Sc2GaAlO6 in #146
functional: PW91
energy of mixing ΔE_mix (reference states: Sc3AlO6 and Ga3AlO6, both in space group R3): 9.221 meV per atom